compound  case  theory  remark  result
gas-phase reaction IrBr3 → IrBr2 + Br  -  ωB97M-V//PBE0-D3(BJ)  not checked against measurements; a ground state's spin is unsure; spin-orbit coupling is treated only roughly  BDE at 298 K 176.4 kJ mol⁻¹; Gibbs energy change on reaction at 298 K and 1 bar 145 kJ mol⁻¹; Gibbs energy change on reaction at 500 K and 1 bar 124 kJ mol⁻¹; Gibbs energy change on reaction at 700 K and 1 bar 102 kJ mol⁻¹
gas-phase reaction Ru(hfac)2 → Ru(hfac) + hfac  hfac: hexafluoroacetylacetonato  ωB97M-V//PBE0-D3(BJ)  not checked against measurements; a ground state's spin is unsure  BDE at 298 K 441.3 kJ mol⁻¹; Gibbs energy change on reaction at 298 K and 1 bar 373 kJ mol⁻¹; Gibbs energy change on reaction at 500 K and 1 bar 324 kJ mol⁻¹; Gibbs energy change on reaction at 700 K and 1 bar 275 kJ mol⁻¹
gas-phase reaction Ge(NMe2)3 → Ge(NMe2)2 + NMe2  -  ωB97M-V//PBE0-D3(BJ)  not checked against measurements  BDE at 298 K 98.2 kJ mol⁻¹; Gibbs energy change on reaction at 298 K and 1 bar 44 kJ mol⁻¹; Gibbs energy change on reaction at 500 K and 1 bar 7 kJ mol⁻¹; Gibbs energy change on reaction at 700 K and 1 bar -30 kJ mol⁻¹
gas-phase reaction SiMe3(iPr-amd) → SiMe3 + iPr-amd  iPr-amd: N,N'-diisopropylacetamidinato  PBE0-D3(BJ)  not checked against measurements  BDE at 298 K 364.7 kJ mol⁻¹; ΔrS(298 K, 1 bar) 212 J/(mol K)
gas-phase reaction InHMe2 → InMe2 + H  -  ωB97M(2)//PBE0-D3(BJ)  not checked against measurements  BDE at 298 K 298.6 kJ mol⁻¹
gas-phase reaction BMe2(tBu) → BMe2 + tBu  -  r2SCAN-D4//PBE0-D3(BJ)  not checked against measurements  BDE at 298 K 346.7 kJ mol⁻¹
the gas-phase reaction InH2(OEt) → InH2 + OEt  -  r2SCAN-D4//PBE0-D3(BJ)  not checked against measurements  BDE at 298 K 305.7 kJ mol⁻¹
gas-phase reaction Sc(hmds)3 → Sc(hmds)2 + hmds  hmds: bis(trimethylsilyl)amido  r2SCAN-D4//PBE0-D3(BJ)  not checked against measurements  BDE at 298 K 442.3 kJ mol⁻¹
gas-phase reaction ScCl3(NCMe) → ScCl3 + MeCN  NCMe: acetonitrile  PBE0-D3(BJ)  not checked against measurements  BDE at 298 K 130.8 kJ mol⁻¹; ΔrS(298 K, 1 bar) 135 J/(mol K)
gas-phase reaction MnCp(C2H4)(CO)2 → MnCp(C2H4)(CO) + CO  -  ωB97M-V//PBE0-D3(BJ)  this method missed its lab check; unsure, as CCSD(T) disagrees  BDE at 298 K 129.0 kJ mol⁻¹; Gibbs energy change on reaction at 298 K and 1 bar 75 kJ mol⁻¹; Gibbs energy change on reaction at 500 K and 1 bar 38 kJ mol⁻¹; Gibbs energy change on reaction at 700 K and 1 bar 2 kJ mol⁻¹
gas-phase reaction RhCp(CO)(NCMe) → RhCp(CO) + MeCN  NCMe: acetonitrile  ωB97M-V//PBE0-D3(BJ)  not checked against measurements; a ground state's spin is unsure  BDE at 298 K 122.0 kJ mol⁻¹; Gibbs energy change on reaction at 298 K and 1 bar 79 kJ mol⁻¹; Gibbs energy change on reaction at 500 K and 1 bar 48 kJ mol⁻¹; Gibbs energy change on reaction at 700 K and 1 bar 17 kJ mol⁻¹
gas-phase reaction CrO2(NEtMe)2 → CrO2(NEtMe) + NEtMe  -  r2SCAN-D4//PBE0-D3(BJ)  not checked against measurements  BDE at 298 K 246.9 kJ mol⁻¹